Simulation summary

Task: estimate the r2SCAN+rVV10 with HSE06 band edges result for Fm3̄m BaSe(100) on an I4/mmm Rb₂CaH₄(001) substrate.
Answer: valence band offset of the film with respect to the substrate 1.10 eV and conduction band offset of the film with respect to the substrate -0.65 eV